| Crystal | Space group | System | Theory | Result |
|---|---|---|---|---|
| Al4PAsSb2 | Cm | -1.5% uniaxial deformation along [001] | GW (G0W0 from r²SCAN) | calculated band gap 1.60 eV |
| D022 TaPd3 | - | at 5 GPa | DFT-PBEsol | density of states within about 0.2 eV of the Fermi level 0.348 states/eV per atom; mean Fermi velocity 5.387 10⁵ m/s |